Calculated properties

tetragonal TaNi12Ge3 (P4/mmm)
functional: DFT-r2SCAN
mean Bader atomic volume of tantalum: 12.1 Å3
mean Bader atomic volume of nickel: 10.9 Å3
mean Bader atomic volume of germanium: 12.6 Å3

Zr5Ge4 (P63/mcm)
functional: DFT-r2SCAN
mean Bader atomic volume of zirconium: 15.6 Å3
mean Bader atomic volume of germanium: 23.4 Å3

cubic K2NaTlF6 (Fm-3m)
functional: DFT-r2SCAN
mean Bader atomic volume of potassium: 21.1 Å3
mean Bader atomic volume of sodium: 7.3 Å3
mean Bader atomic volume of thallium: 14.4 Å3
mean Bader atomic volume of fluorine: 16.8 Å3

La2CoSb4 (P-4m2)
functional: r2SCAN+rVV10
mean Bader atomic volume of lanthanum: 22.9 Å3
mean Bader atomic volume of cobalt: 15.3 Å3
mean Bader atomic volume of antimony: 33.1 Å3

tetragonal Y2ScPdO (P4/mmm)
functional: DFT-r2SCAN
mean Bader atomic volume of yttrium: 16.6 Å3
mean Bader atomic volume of scandium: 13.4 Å3
mean Bader atomic volume of palladium: 37.5 Å3
mean Bader atomic volume of oxygen: 12.1 Å3

orthorhombic Ti2Pd2Sn (Cmcm)
functional: DFT-r2SCAN
mean Bader atomic volume of titanium: 11.4 Å3
mean Bader atomic volume of palladium: 19.9 Å3
mean Bader atomic volume of tin: 20.7 Å3

monoclinic CuAuS4 (P21/m)
functional: DFT-r2SCAN
mean Bader atomic volume of copper: 13.6 Å3
mean Bader atomic volume of gold: 20.5 Å3
mean Bader atomic volume of sulfur: 20.8 Å3

tetragonal Hf2FeAg (P4/mmm)
functional: DFT-r2SCAN
mean Bader atomic volume of hafnium: 15.4 Å3
mean Bader atomic volume of iron: 17.8 Å3
mean Bader atomic volume of silver: 22.6 Å3